First-principles data

When near-interfacial V_In defect containing 2 added H atoms, a-HfO2 on a-In2O3 (0.8 angstroms inside the In2O3 (amorphous) from interface 1) is calculated with DFT-r2SCAN (remark: one site in one model; includes a wider rearrangement of the stack; not checked against measurements), the E_b relative to 2 free H atoms (positive if bound), E_F at the VBM of a-In2O3 is 9.21 eV.

When an O vacancy with added 2 H near the interface of SiO2 on Si(001) (model 2) (0.8 Å into the Si from interface 1) is calculated with HISS (remark: one site in one model; not checked against measurements), the total binding energy with respect to 2 isolated H atoms (positive = stable), with the charge state held at 0 is 4.68 eV, the energy to remove 2 H atoms to the free-atom limit, Fermi level at the top of the Si valence band is 4.68 eV, the energy released on binding 2 free H atoms, E_F at mid-gap of Si is 4.68 eV and the binding energy relative to 2 atomic H (positive if bound), E_F = E_VBM + E_g of Si is 4.68 eV.